MoSSe (space group P-6m2) by r2SCAN+D3(BJ)-ATM => mean atomic volume 19 Å^3/atom
HfNiSi (space group F$\bar{4}$3m), -0.75% (001) biaxial strain by PBE => mean atomic volume 16 Å^3/atom
ZrNb$_{5}$CN$_{5}$ (space group P3m1), +1% [11$\bar{2}$0] uniaxial strain by PBEsol => mean atomic volume 11 Å^3/atom
RuCoNiGe$_{6}$ (space group C2/m) by PBE => mean atomic volume 16 Å^3/atom